Relaxed structures from a DFT study of interstitial H near the interface of Al2O3 on In-terminated InAs(001)

They can include metastable forms and reference structures, such as a clean host or a free molecule. Learned potentials proposed many of the starting structures, and made any amorphous part.

A periodic cell (Al62As40H3In48O104, charge -1), relaxed in r2SCAN:
257
Lattice="12.2171 0 0 0 12.2171 0 -0.1269 -0.2775 28.9809" pbc="T T T"
In 3.314 5.349 0.03
O 10.117 10.082 0.059
In 2.688 0.191 0.315
In 11.928 9.065 0.449
In 6.277 2.837 0.52
In 8.986 6.156 0.544
In 6.326 8.76 0.518
In 9.235 11.962 0.673
As 1.38 4.131 1.435
As 4.463 7.299 1.615
As 4.447 1.474 1.846
As 1.471 10.573 1.773
As 10.785 1.382 2.018
As 7.581 4.517 2.04
As 7.442 10.609 2
As 10.683 7.414 2.066
In 0.154 5.789 3.191
In 3.025 8.946 3.179
In 2.902 3.034 3.302
In 9.183 2.969 3.412
In 5.944 6 3.418
In 9.092 9.036 3.38
In 5.915 12.135 3.439
In 0.077 12.048 3.475
As 1.525 7.44 4.796
As 1.548 1.429 4.942
As 7.577 1.411 4.877
As 4.453 4.446 4.933
As 10.759 4.462 4.891
As 7.544 7.515 4.9
As 4.456 10.476 4.866
As 10.648 10.542 4.916
In 9.129 5.97 6.343
In 6.043 2.921 6.406
In 12.17 2.892 6.443
In 12.179 8.943 6.352
In 6.049 9.038 6.423
In 3.015 12.051 6.42
In 9.09 12.076 6.406
In 2.986 6.003 6.459
As 4.545 1.363 7.949
As 10.604 1.389 7.95
As 7.591 4.462 7.906
As 10.63 7.462 7.93
As 1.452 10.521 7.9
As 1.457 4.437 7.973
As 4.561 7.501 7.974
As 7.562 10.568 7.969
In 9.094 8.995 9.446
In 3.041 9.079 9.432
In 12.135 12.045 9.42
In 2.994 2.89 9.453
In 9.077 2.933 9.459
In 6.075 5.942 9.492
In 12.097 5.907 9.492
In 6.062 12.102 9.528
As 1.512 7.473 10.846
As 1.423 1.372 10.972
As 7.572 1.456 11.047
As 4.544 4.367 10.995
As 7.594 7.473 11.025
As 10.623 10.538 10.958
As 4.496 10.605 11.043
As 10.578 4.383 11.084
In 2.972 5.944 12.397
In 0.04 9.004 12.352
In 6.026 9.006 12.512
In 9.116 12.091 12.481
In 2.967 -0.042 12.564
In 12.109 2.805 12.579
In 9.112 5.985 12.623
In 6.021 2.908 12.655
As 4.388 7.495 13.925
As 10.842 7.509 13.903
As 7.494 10.662 13.945
As 1.445 4.432 13.976
As 1.411 10.572 13.982
As 10.656 1.223 14.199
As 4.455 1.395 14.23
As 7.466 4.534 14.206
In 9.205 9.147 15.164
In 8.773 2.591 15.382
In 3.182 3.298 15.545
In 0.009 5.952 15.534
In 2.924 9.131 15.535
H 8.241 7.699 15.634
In 5.733 6.002 15.661
In 12.003 11.668 15.737
In 5.881 11.88 15.728
O 7.195 1.329 16.011
O 4.729 10.091 16.12
O 10.993 9.898 16.272
O 4.003 5.02 16.535
O 10.888 5.128 16.759
O 6.385 7.565 16.922
O 1.385 6.724 16.995
O 3.772 7.71 17.147
O 1.16 0.075 17.243
Al 5.158 8.775 17.224
O 2.364 2.621 17.347
O 8.301 9.809 17.265
O 8.912 2.67 17.429
O 1.735 9.636 17.491
Al 3.026 6.114 17.61
O 9.73 7.727 17.609
Al 7.943 8.072 17.606
Al 9.779 5.949 17.742
Al 7.247 1.366 17.782
O 11.436 1.794 17.789
O 8.131 5.334 17.783
O 5.999 0.082 17.947
Al 0.904 1.69 17.939
Al 10.72 9.2 17.863
Al 1.316 8.082 18.141
Al 1.837 11.151 18.407
O 8.645 0.465 18.453
Al 8.656 10.958 18.532
Al 8.19 3.792 18.573
O 5.691 9.638 18.616
Al 9.966 1.761 18.72
O 6.698 2.8 18.734
O 10.418 10.673 18.812
O 11.983 8.467 18.918
O 3.411 11.499 18.915
Al 2.908 3.144 18.972
O 2.588 4.883 18.967
Al 5.084 11.25 19.011
O 2.417 7.363 19.315
O 7.543 7.701 19.326
O 5.501 5.139 19.435
O 9.973 5.87 19.489
O 1.564 2.14 19.6
O 9.179 3.049 19.863
Al 6.351 6.516 19.927
O 8.023 10.202 19.94
O 0.767 11.531 19.902
O 4.204 2.65 20.085
Al 5.771 3.549 20.056
Al 6.546 9.173 20.212
Al 11.173 11.52 20.175
O 10.601 0.949 20.312
O 0.204 6.194 20.326
Al 1.916 5.708 20.439
O 5.245 7.838 20.36
O 11.523 3.406 20.464
Al 11.109 5.052 20.537
Al 11.627 7.842 20.575
Al 3.536 7.928 20.566
O 5.524 10.8 20.776
Al 9.047 6.626 20.853
Al 0.801 2.808 21.048
O 9.881 8.171 20.953
O 2.958 9.442 21.24
O 7.443 6.092 21.27
Al 1.516 -0.055 21.444
Al 10.076 2.414 21.371
Al 8.907 9.754 21.432
O 3.071 6.522 21.516
O 10.591 10.541 21.544
O 3.272 0.096 21.626
O 6.671 3.607 21.577
O 1.679 4.244 21.579
O 5.887 1.117 21.661
Al 4.186 1.665 21.653
O 10.109 5.547 21.886
O 7.343 8.825 21.948
O 0.314 8.294 21.95
Al 4.066 10.665 21.962
O 0.82 1.416 22.115
Al 6.569 11.772 22.24
O 8.753 1.705 22.34
O 8.248 11.223 22.268
Al 1.652 9.353 22.53
O 0.823 10.947 22.499
Al 7.055 2.204 22.614
Al 7.059 5.161 22.742
O 3.747 2.754 22.905
O 10.993 2.997 22.918
O 5.251 5.187 23.01
Al 4.007 6.433 22.986
Al 11.392 10.773 23.133
O 4.814 7.942 23.15
O 5.36 10.944 23.186
Al 8.963 0.205 23.42
Al 1.49 4.578 23.371
O 0.129 5.634 23.412
Al 6.524 8.173 23.401
O 10.841 0.245 23.493
O 8.436 4.341 23.52
Al 10.473 5.004 23.598
O 3.021 10.402 23.61
Al 12.062 1.713 23.661
O 7.15 0.602 23.764
Al 0.009 7.455 23.814
O 1.791 8.222 23.843
Al 4.731 3.745 23.911
O 7.213 6.633 23.981
O 2.836 5.563 24.059
O 6.248 2.838 24.16
O 11.493 9.333 24.152
O 1.052 3.157 24.314
O 10.471 6.754 24.315
Al 4.288 11.314 24.492
O 8.958 11.257 24.843
O 4.375 0.732 25.027
O 6.569 9.066 24.996
Al 8.397 3.696 25.145
Al 2.655 9.169 25.083
O 0.628 0.897 25.228
Al 6.499 1.309 25.3
O 10.116 4.204 25.323
Al 7.516 10.466 25.533
O 4.494 4.501 25.57
Al 3.403 5.933 25.748
O 0.354 7.524 25.702
O 8.179 2.076 25.812
Al 7.322 6.437 25.779
O 3.562 7.731 25.775
O 4.156 10.128 25.809
Al 1.295 2.449 25.915
Al 11.933 9.279 25.897
O 1.393 10.126 25.998
O 6.305 11.676 26.047
Al 10.462 6.903 26.058
O 7.266 4.654 26.153
Al 5.194 8.427 26.191
O 11.313 10.93 26.308
Al 0.64 11.748 26.376
O 8.752 7.153 26.485
Al 4.085 1.403 26.625
O 5.832 6.857 26.566
Al 9.644 11.395 26.577
O 5.673 2.214 26.734
H 8.263 0.099 26.847
O 2.756 2.411 26.782
Al 5.692 4.035 26.766
Al 10.882 4.037 26.895
O 8.461 10.025 26.948
O 0.105 3.038 27.049
O 10.76 8.429 27.019
O 2.293 5.634 27.083
O 11.425 5.709 27.091
Al 5.085 10.961 27.111
Al 0.772 6.611 27.19
Al 8.773 1.596 27.486
O 4.064 -0.015 27.749
O 5.511 9.397 27.735
Al 9.118 8.643 27.791
O 10.149 0.379 27.881
O 9.902 2.946 27.865
O 0.983 0.283 27.954
H 9.135 5.122 28.033
O 5.076 4.202 28.413
In 11.672 1.756 28.641
O 0.985 7.611 28.554
O 7.703 1.341 28.877
O 8.042 7.764 28.944

A periodic cell (Al62As40H3In48O104, charge -1), relaxed in r2SCAN:
257
Lattice="12.2171 0 0 0 12.2171 0 -0.1269 -0.2775 28.9809" pbc="T T T"
O 10.156 9.997 0.001
H 5.379 11.3 0.074
In 2.745 0.134 0.221
In 6.305 8.895 0.483
In 11.958 9.005 0.48
In 6.143 2.97 0.571
In 8.927 6.141 0.558
In 9.258 11.822 0.635
As 1.415 4.203 1.429
As 4.487 7.356 1.611
As 1.484 10.578 1.734
As 4.399 1.468 1.819
As 10.755 1.338 1.904
As 7.545 4.554 2.098
As 10.658 7.388 2.07
As 7.506 10.57 2.063
In 0.112 5.79 3.222
In 3.021 8.965 3.165
In 9.172 2.927 3.348
In 2.899 3.013 3.294
In 5.933 6.066 3.446
In 9.135 9.017 3.443
In 0.069 12.057 3.412
In 5.919 12.152 3.375
As 1.531 7.442 4.783
As 4.471 10.493 4.835
As 1.522 1.426 4.918
As 7.574 1.404 4.851
As 10.734 4.414 4.87
As 4.441 4.46 4.912
As 7.551 7.53 4.942
As 10.689 10.558 4.923
In 9.131 5.947 6.34
In 6.044 2.93 6.374
In 12.168 2.885 6.441
In -0.013 8.947 6.355
In 6.045 9.068 6.428
In 3.018 12.056 6.387
In 9.096 12.081 6.389
In 2.984 6.006 6.453
As 4.548 1.37 7.921
As 10.605 1.386 7.947
As 7.59 4.451 7.9
As 10.638 7.457 7.911
As 1.475 10.529 7.894
As 1.458 4.438 7.963
As 4.564 7.507 7.964
As 7.574 10.583 7.966
In 3.004 2.892 9.437
In 9.105 8.995 9.43
In 3.055 9.084 9.43
In 12.147 12.045 9.412
In 9.082 2.932 9.456
In 6.082 5.947 9.479
In 12.102 5.91 9.483
In 6.067 12.118 9.512
As 1.52 7.476 10.835
As 10.634 10.537 10.946
As 1.438 1.374 10.961
As 7.579 1.459 11.044
As 4.554 4.367 10.982
As 7.607 7.474 11.011
As 4.513 10.614 11.033
As 10.587 4.384 11.076
In 0.052 9.006 12.343
In 2.979 5.942 12.382
In 6.045 9.014 12.498
In 9.129 12.093 12.47
In 2.984 -0.037 12.556
In 12.122 2.807 12.569
In 9.123 5.986 12.614
In 6.033 2.914 12.651
As 4.397 7.503 13.9
As 10.859 7.506 13.893
As 7.511 10.665 13.938
As 1.462 4.429 13.969
As 1.429 10.576 13.969
As 10.67 1.226 14.189
As 4.474 1.395 14.226
As 7.48 4.54 14.202
In 9.233 9.158 15.148
In 8.796 2.601 15.379
In 3.199 3.295 15.541
In 0.03 5.952 15.526
In 2.947 9.137 15.519
In 5.733 6.012 15.636
H 8.265 7.713 15.635
In 12.028 11.677 15.727
In 5.904 11.883 15.73
O 7.22 1.335 16.009
O 4.753 10.091 16.105
O 11.022 9.901 16.253
O 4.02 5.021 16.522
O 10.897 5.125 16.736
O 6.402 7.562 16.904
O 1.407 6.716 16.99
O 3.793 7.709 17.128
O 1.19 0.079 17.231
Al 5.179 8.776 17.213
O 2.396 2.617 17.35
O 8.326 9.816 17.251
O 8.954 2.679 17.425
O 1.763 9.636 17.477
Al 3.05 6.113 17.605
O 9.761 7.729 17.591
Al 7.971 8.075 17.569
Al 9.812 5.952 17.742
Al 7.278 1.363 17.778
O 11.475 1.802 17.794
O 8.163 5.343 17.814
Al 10.753 9.198 17.843
Al 0.941 1.688 17.948
O 6.034 0.078 17.95
Al 1.35 8.081 18.129
O 8.683 0.468 18.437
Al 1.871 11.152 18.39
Al 8.686 10.961 18.52
Al 8.23 3.788 18.577
O 5.715 9.641 18.602
Al 10.001 1.762 18.715
O 6.74 2.797 18.728
O 10.45 10.672 18.788
O 12.013 8.459 18.898
O 3.444 11.503 18.896
Al 2.948 3.14 18.97
O 2.623 4.878 18.964
Al 5.114 11.249 19.018
O 2.455 7.364 19.301
O 7.569 7.72 19.288
O 5.523 5.129 19.419
O 10.043 5.879 19.483
O 1.606 2.14 19.612
O 9.222 3.048 19.865
Al 6.394 6.509 19.872
O 8.05 10.232 19.942
O 0.802 11.537 19.883
Al 5.805 3.542 20.042
O 4.252 2.627 20.064
Al 11.207 11.519 20.148
Al 6.581 9.166 20.186
O 10.628 0.943 20.303
O 0.25 6.186 20.327
O 5.283 7.824 20.334
Al 1.96 5.702 20.439
O 11.568 3.394 20.498
Al 11.157 5.042 20.544
Al 11.653 7.828 20.55
Al 3.578 7.928 20.554
Al 9.093 6.61 20.845
O 5.55 10.779 20.782
O 9.909 8.164 20.936
Al 0.86 2.816 21.07
O 7.487 6.053 21.204
O 2.996 9.437 21.241
Al 1.55 -0.046 21.427
Al 10.104 2.395 21.376
Al 8.945 9.74 21.416
O 3.117 6.522 21.502
O 10.623 10.541 21.509
O 3.307 0.085 21.604
O 5.943 1.07 21.647
Al 4.246 1.63 21.624
O 6.713 3.568 21.561
O 1.736 4.254 21.595
O 10.138 5.53 21.879
O 0.317 8.309 21.928
O 7.381 8.796 21.897
Al 4.095 10.658 21.989
O 0.833 1.409 22.12
O 8.781 1.662 22.344
O 8.293 11.159 22.343
Al 6.612 11.725 22.253
Al 1.663 9.354 22.489
O 0.854 10.952 22.474
Al 7.087 2.16 22.604
Al 7.106 5.129 22.683
O 3.842 2.717 22.88
O 10.98 2.984 22.942
O 5.306 5.158 22.984
Al 4.066 6.409 22.963
O 4.856 7.925 23.144
Al 11.423 10.771 23.093
O 5.407 10.905 23.202
Al 6.573 8.153 23.346
Al 1.553 4.635 23.393
O 0.165 5.654 23.416
Al 8.975 0.185 23.466
O 10.845 0.212 23.517
O 8.478 4.326 23.501
Al 10.439 4.958 23.598
O 3.056 10.446 23.619
Al 12.07 1.714 23.664
O 7.164 0.575 23.784
Al 0.03 7.457 23.816
O 1.775 8.286 23.831
Al 4.807 3.708 23.894
O 7.276 6.608 23.894
O 2.912 5.613 24.07
O 6.378 2.85 24.176
O 11.465 9.371 24.156
O 1.083 3.175 24.264
O 10.463 6.721 24.295
Al 4.351 11.303 24.527
O 4.536 0.756 24.937
O 6.606 9.038 24.929
O 8.883 11.323 24.968
Al 8.317 3.6 25.105
Al 2.639 9.238 25.08
O 0.602 0.946 25.249
Al 6.469 1.235 25.339
O 10.052 4.138 25.343
O 4.482 4.379 25.526
Al 7.434 10.444 25.591
Al 7.247 6.361 25.678
O 0.383 7.57 25.678
Al 3.645 6.009 25.758
O 3.464 7.817 25.776
O 4.225 10.14 25.828
O 8.169 1.989 25.906
Al 1.307 2.513 25.876
Al 11.954 9.285 25.888
Al 10.375 6.886 26.021
Al 5.139 8.443 26.026
O 1.396 10.193 25.996
O 7.235 4.604 26.145
O 5.568 6.7 26.159
O 6.363 11.697 26.239
O 11.358 10.932 26.403
Al 0.655 11.81 26.418
Al 4.052 1.381 26.522
O 8.643 7.097 26.46
Al 9.678 11.183 26.55
O 5.634 2.173 26.741
O 2.765 2.429 26.713
Al 5.655 3.959 26.745
Al 10.897 4.057 26.872
O 10.669 8.432 26.894
O 0.188 3.174 27.032
O 2.395 5.687 27.035
O 11.42 5.737 27.017
O 8.407 9.988 26.98
Al 0.816 6.605 27.103
Al 5.116 10.911 27.386
O 3.79 -0.077 27.471
O 5.659 9.184 27.548
Al 8.734 1.794 27.611
O 9.518 0.221 27.716
Al 9.072 8.573 27.771
O 10.068 2.905 27.937
O 0.902 0.368 28.011
H 9.18 5.088 28.065
O 5.049 4.274 28.375
O 0.966 7.56 28.515
In 11.953 2.051 28.804
O 7.583 1.613 28.876
O 8.001 7.732 28.942
In 3.178 5.199 28.969

A periodic cell (Al62As40H3In48O104, charge -1), relaxed in r2SCAN:
257
Lattice="12.2171 0 0 0 12.2171 0 -0.1269 -0.2775 28.9809" pbc="T T T"
In 2.705 0.139 0.227
In 6.316 8.847 0.52
In 11.929 9.008 0.471
In 6.141 2.934 0.573
In 8.926 6.121 0.563
In 9.199 11.826 0.621
As 1.412 4.184 1.439
As 4.475 7.326 1.63
As 1.468 10.561 1.736
As 4.395 1.436 1.822
As 10.733 1.314 1.898
As 7.534 4.534 2.098
As 10.649 7.38 2.072
As 7.499 10.543 2.086
In 0.1 5.776 3.225
In 3.004 8.944 3.172
In 9.162 2.908 3.348
In 2.893 2.982 3.301
In 0.048 12.041 3.413
In 5.908 12.124 3.392
In 5.925 6.036 3.461
In 9.126 8.993 3.466
As 1.518 7.421 4.792
As 4.455 10.468 4.847
As 1.506 1.403 4.923
As 7.565 1.385 4.856
As 4.43 4.432 4.922
As 10.723 4.396 4.873
As 10.682 10.54 4.935
As 7.539 7.503 4.956
In 6.037 2.909 6.384
In 12.159 2.871 6.446
In 9.125 5.925 6.351
In -0.02 8.931 6.367
In 6.036 9.048 6.438
In 3.005 12.038 6.395
In 9.087 12.066 6.397
In 2.976 5.985 6.46
As 4.538 1.35 7.928
As 7.583 4.43 7.91
As 10.631 7.439 7.92
As 1.468 10.511 7.906
As 10.598 1.371 7.954
As 1.449 4.42 7.971
As 4.555 7.487 7.973
As 7.566 10.566 7.973
In 2.998 2.876 9.445
In 9.099 8.98 9.438
In 3.051 9.067 9.44
In 12.141 12.032 9.42
In 9.078 2.916 9.466
In 6.077 5.931 9.488
In 12.097 5.896 9.493
In 6.06 12.102 9.521
As 1.516 7.461 10.846
As 1.433 1.36 10.97
As 4.549 4.352 10.99
As 7.602 7.46 11.019
As 10.629 10.522 10.954
As 4.508 10.598 11.042
As 7.573 1.444 11.052
As 10.583 4.37 11.085
In 2.979 5.931 12.392
In 0.049 8.995 12.353
In 6.043 9.001 12.508
In 9.125 12.079 12.479
In 2.981 -0.049 12.564
In 12.121 2.796 12.578
In 9.121 5.975 12.622
In 6.03 2.902 12.659
As 4.397 7.491 13.912
As 10.856 7.495 13.903
As 7.509 10.652 13.948
As 1.461 4.419 13.977
As 1.428 10.564 13.978
As 10.669 1.213 14.195
As 4.472 1.384 14.235
As 7.478 4.529 14.208
In 9.234 9.149 15.158
In 8.795 2.59 15.382
In 3.201 3.288 15.547
In 0.034 5.945 15.535
In 2.948 9.128 15.53
In 5.739 6.004 15.649
H 8.264 7.704 15.646
In 12.03 11.67 15.736
In 5.904 11.874 15.739
O 7.221 1.324 16.014
O 4.754 10.082 16.115
O 11.024 9.894 16.261
O 4.022 5.013 16.53
O 10.906 5.117 16.749
O 6.404 7.555 16.919
O 1.411 6.713 16.999
O 3.796 7.703 17.141
O 1.193 0.074 17.239
Al 5.182 8.77 17.225
O 8.33 9.808 17.261
O 2.398 2.613 17.356
O 8.954 2.669 17.427
O 1.765 9.63 17.486
Al 3.053 6.107 17.612
O 9.765 7.723 17.598
Al 7.974 8.067 17.581
Al 9.816 5.946 17.747
Al 7.281 1.357 17.784
O 11.478 1.796 17.797
O 8.167 5.335 17.811
Al 10.756 9.193 17.852
O 6.036 0.073 17.958
Al 0.943 1.683 17.954
Al 1.353 8.076 18.14
O 8.685 0.462 18.446
Al 1.875 11.147 18.398
Al 8.69 10.954 18.529
Al 8.233 3.783 18.578
O 5.721 9.637 18.612
Al 10.004 1.756 18.719
O 6.743 2.791 18.733
O 10.454 10.668 18.796
O 12.015 8.456 18.908
O 3.448 11.497 18.902
Al 2.95 3.137 18.977
O 2.624 4.876 18.972
Al 5.118 11.244 19.027
O 2.454 7.363 19.316
O 7.576 7.71 19.302
O 5.528 5.124 19.424
O 10.038 5.874 19.488
O 1.608 2.137 19.619
O 9.228 3.046 19.866
Al 6.394 6.505 19.884
O 8.055 10.221 19.95
O 0.806 11.533 19.891
Al 5.808 3.538 20.047
O 4.254 2.626 20.071
Al 6.584 9.161 20.199
Al 11.212 11.515 20.155
O 10.634 0.94 20.307
O 0.249 6.183 20.333
O 5.285 7.82 20.341
Al 1.96 5.701 20.447
O 11.572 3.392 20.503
Al 11.155 5.038 20.547
Al 11.656 7.825 20.561
Al 3.581 7.925 20.568
O 5.556 10.778 20.791
Al 9.09 6.608 20.85
O 9.912 8.158 20.947
Al 0.864 2.814 21.076
O 7.485 6.052 21.219
O 3.002 9.437 21.251
Al 1.557 -0.049 21.435
Al 10.112 2.396 21.377
Al 8.949 9.734 21.426
O 3.116 6.518 21.512
O 10.629 10.536 21.516
O 3.313 0.083 21.61
Al 4.248 1.63 21.631
O 6.713 3.569 21.568
O 1.737 4.252 21.602
O 5.945 1.073 21.651
O 10.137 5.523 21.883
O 0.325 8.303 21.938
O 7.383 8.795 21.915
Al 4.101 10.656 22.005
O 0.84 1.407 22.126
Al 6.618 11.728 22.25
O 8.789 1.666 22.34
O 8.299 11.162 22.339
Al 1.67 9.352 22.498
O 0.861 10.949 22.483
Al 7.094 2.163 22.609
Al 7.101 5.126 22.695
O 3.836 2.715 22.886
O 10.989 2.986 22.947
O 5.302 5.153 22.996
Al 4.063 6.405 22.973
O 4.851 7.923 23.138
Al 11.429 10.77 23.099
O 5.424 10.903 23.209
Al 1.556 4.63 23.402
O 0.168 5.65 23.424
Al 6.564 8.146 23.361
Al 8.986 0.188 23.458
O 10.854 0.215 23.515
O 8.473 4.319 23.509
Al 10.447 4.957 23.601
O 3.072 10.449 23.627
Al 12.078 1.714 23.67
O 7.178 0.582 23.778
Al 0.036 7.456 23.821
O 1.782 8.289 23.843
Al 4.799 3.704 23.905
O 7.264 6.6 23.91
O 2.912 5.61 24.084
O 6.365 2.842 24.181
O 11.47 9.369 24.16
O 1.093 3.172 24.277
O 10.465 6.721 24.296
Al 4.376 11.294 24.544
O 4.527 0.752 24.954
O 6.599 9.019 24.954
O 8.906 11.309 24.951
Al 8.324 3.607 25.116
Al 2.654 9.244 25.088
O 0.602 0.944 25.255
Al 6.47 1.239 25.33
O 10.059 4.141 25.347
O 4.48 4.376 25.541
Al 7.45 10.438 25.548
Al 7.238 6.362 25.694
O 0.38 7.564 25.683
Al 3.642 6.008 25.773
O 3.459 7.812 25.791
O 4.243 10.132 25.835
O 8.17 1.994 25.907
Al 1.317 2.504 25.888
Al 11.96 9.281 25.892
Al 10.381 6.884 26.021
O 1.4 10.193 26
Al 5.123 8.452 26.079
O 7.231 4.601 26.154
O 5.568 6.708 26.199
O 6.38 11.694 26.177
O 11.358 10.925 26.408
Al 0.652 11.806 26.417
O 8.648 7.09 26.462
Al 9.676 11.163 26.549
Al 4.059 1.349 26.552
O 2.766 2.392 26.744
O 5.64 2.156 26.756
Al 5.654 3.944 26.756
Al 10.908 4.054 26.872
O 10.665 8.432 26.894
O 0.201 3.176 27.041
O 11.421 5.736 27.026
O 8.388 9.975 26.961
O 2.393 5.682 27.05
Al 0.816 6.604 27.113
Al 5.212 10.955 27.416
O 3.815 -0.113 27.517
Al 8.741 1.789 27.607
O 5.573 9.192 27.634
O 9.503 0.207 27.706
Al 9.059 8.564 27.761
O 10.078 2.896 27.93
O 0.89 0.366 28.012
H 9.18 5.071 28.07
O 5.047 4.25 28.387
O 0.952 7.568 28.52
In 11.947 2.055 28.815
O 7.612 1.613 28.892
O 7.995 7.709 28.932
H 5.702 11.291 28.945
In 3.179 5.171 28.978
O 9.996 9.721 28.972
